Computed values

Calculations on an ordered monolayer of the alkyne C8H6 (R-C≡CH → RCC* + ½ H2, R = phenyl) on bare Cu(111) surface (1-molecule cell, 3.64 molecules/nm²) with BEEF-vdW on rev-vdW-DF2 geometries (remark: this kind of calculation missed its lab check; such changes were mostly too negative) yield a change in work function on coating of -1.43 eV.